cubic O3Y2, Cl on the O site (ClO), charge 0, spin 1/2, about C1 symmetry, nucleus: Y with 6 O at 2.24 to 2.38 Å, 3.65 Å from the atom with the most spin / DFT-HSE06 (remark: hardly checked against measurements for such a metal; the orbital term is left out, and may be large; the isotropic part lacks core polarization) / smallest-magnitude principal component of A(⁸⁹Y) -12.8 MHz / intermediate-magnitude principal value of the ⁸⁹Y hyperfine tensor -13.8 MHz / ⁸⁹Y hyperfine A-tensor eigenvalue of largest magnitude -20.8 MHz
monoclinic HfO2 (space group P21/c), C on the O site paired with Y on the Hf site (CO–YHf), charge 0, spin 1/2, on the O site with 3 Hf at a mean 2.08 Å, about C1 symmetry, nucleus: Y with 6 O at 2.16 to 2.35 Å and 1 C at 2.83 Å, part of the defect, 2.83 Å from the atom with the most spin / DFT-HSE06 (remark: the isotropic part lacks core polarization) / smallest-magnitude principal component of A(⁸⁹Y) 1.55 MHz / intermediate-magnitude principal value of the ⁸⁹Y hyperfine tensor 1.96 MHz / ⁸⁹Y hyperfine A-tensor eigenvalue of largest magnitude 2.35 MHz